First-principles data

MoSSe (P$\bar{3}$m1, No. 164), free-standing 2D crystal, 2L
functional: optB88-vdW
electron affinity (EA): 4.0 eV